Calculated properties

According to r²SCAN, rhombohedral InSScSe [R3m] has a volume of 24 Å³ per atom.
At the rMS-RPBEl level, trigonal O6SSrW [P3] shows a mean electron effective mass of 1.54 electron masses.
According to PBEsol, orthorhombic Ba3ZnO4 (barium zinc oxide) [Cmmm] has a volume of 19 Å³ per atom.
According to r2SCAN-L, tetragonal Pd4CuGaAs (palladium copper gallium arsenide) [P4/mmm] has a formation energy of -0.4 eV per atom.